rhombohedral ZnHgSeTe (No. 160) / GGA-PBE / lowest optical phonon frequency at Γ (imaginary shown as negative): 26.32 cm⁻¹
fluorite-type cobalt disilicide, uniaxial strain ε = +3% along [110] / DFT-LDA / lowest optical phonon frequency at Γ (imaginary shown as negative): 316.5 cm⁻¹
hexagonal-diamond germanium (No. 194), uniaxial strain ε = +3% along [11-20] / r²SCAN / lowest optical phonon frequency at Γ (imaginary shown as negative): 56.77 cm⁻¹
tetragonal Li₂PbNAs (No. 123), (001)-plane biaxial strain: +1%, cell clamped out of plane / GGA-PBE / lowest optical phonon frequency at Γ (imaginary shown as negative): -26.80 cm⁻¹
monoclinic Ru₃NiGeSi₃ (No. 6) / SevenNet-l3i5 (machine-learned potential) / lowest optical phonon frequency at Γ (imaginary shown as negative): 103.6 cm⁻¹
InTlBi2 (P3m1) / SevenNet-l3i5 (machine-learned potential) / lowest optical phonon frequency at Γ (imaginary shown as negative): 16.97 cm⁻¹
orthorhombic TiGeO₄ (No. 65), same cell size and shape as ZrGeO₄ / GGA-PBEsol / lowest optical phonon frequency at Γ (imaginary shown as negative): -169.3 cm⁻¹
Mg2Br3I (P3m1), +3% uniaxial strain along [11-20] / PBE+D3(BJ) / lowest optical phonon frequency at Γ (imaginary shown as negative): 21.50 cm⁻¹ / one-third of the trace of the high-frequency dielectric tensor: 3.674
tetragonal KFe₂BiAs (No. 107) / MACE-MPA-0 (machine-learned potential) / lowest optical phonon frequency at Γ (imaginary shown as negative): 46.85 cm⁻¹
tetragonal bismuth oxyselenide (Bi₂O₂Se) (No. 139), uniaxial strain ε = -0.75% along [001] / GGA-PBE / lowest optical phonon frequency at Γ (imaginary shown as negative): 25.14 cm⁻¹
cubic cesium iodide (CsI) (No. 225), biaxially strained by +3% in the (001) plane / PBE+D3(BJ) / lowest optical phonon frequency at Γ (imaginary shown as negative): 48.71 cm⁻¹
titanium dioxide(B) (No. 12) / Buckingham (force field) / lowest optical phonon frequency at Γ (imaginary shown as negative): 154.1 cm⁻¹